crystal & space group & functional & remark & result \\
\hline
double perovskite Sr$_{2}$InNbO$_{6}$ & P2$_{1}$/c, monoclinic & DFT-r2SCAN & without LO-TO splitting & highest zone-center phonon frequency 792 cm⁻¹ \\
CaIr$_{2}$Si$_{2}$ & I4/mmm, tetragonal & DFT-r2SCAN & - & highest phonon energy 56 meV \\
In3AsP2 & Cc & r2SCAN+rVV10 & - & mean on site force constant (In) 139 N/m; mean on site force constant (As) 160 N/m; mean on site force constant (P) 164 N/m \\
RbDyO$_{2}$ & R$\bar{3}$m, rhombohedral & DFT-r2SCAN & - & rms displacement along one axis at 298 K (Rb) 0.105 Å; rms displacement along one axis at 298 K (Dy) 0.067 Å; rms displacement along one axis at 298 K (O) 0.080 Å \\